{"formula": "MgIrB", "sg": "P6222", "xc": "r2SCAN", "energy of formation [eV per atom]": -0.50}
{"formula": "MgIr3(SO4)6", "sg": "R3", "xc": "r2SCAN", "magnetisation [T]": 0.027, "spin polarisation at Fermi level [%]": -97}
{"formula": "stannite Cu2HgGeTe4", "sg": "I-42m", "xc": "HSE06 with spin–orbit coupling", "hole mass in the heaviest direction [m_e]": 0.40, "hole density of states mass [m_e]": 0.36, "effective density of valence states at 300 K [per cm³]": 5.3e+18}
{"formula": "PaZrI6", "sg": "P-31m", "xc": "r2SCAN+rVV10", "nearest neighbours (Zr–I) [Å]": 2.94, "nearest neighbours (Pa–I) [Å]": 3.07}